Simulation summary

r²SCAN on r²SCAN+rVV10 geometries predicts that a surface Si atom (bonded to H and 2 Si; level with the adsorbate-free surface's top heavy atom) beside adsorbed atomic Cl on Si(100)-(2×1), with one H on each dimer atom (coverage 0.85 per nm²) (remark: a bond of the surface opens) has an atoms-in-molecules (AIM) charge on Si in the ground state of 0.57 e, a q$_{Bader}$(Si) with the core hole (hole charge included) of -0.48 e, a ground-state spin moment on the silicon atom of 0.26 μ_B and a spin moment on the silicon atom in the core-hole final state of 0.23 μ_B. r²SCAN molecular dynamics predicts that the recoil ejection of HfF3 from the surface of fluorinated monoclinic HfO2(001), with 7.6 bridging F per nm², then modified (added HF: 0.9 per nm²) (kick along the outward normal to the group HfF3 as a whole with ligands that it shared with its neighbours, which has 4 Hf-O and 2 F-Hf bonds to the surface and whose Hf lies 1.74 Å below the highest atom, 1.06 nm² cell at 0 K, one trajectory after a recoil of 11.89 eV, the departing fragment being the kicked atoms with any ligands that hung on them, less any that have broken away) (remark: may be off, as the trajectory didn't conserve energy well) has a backward pull on the departing fragment at 218.21 fs of 1.15 eV/Å, a backward pull on the departing fragment at 300.71 fs of 0.68 eV/Å and a backward pull on the departing fragment at 419.23 fs of -1.12 eV/Å.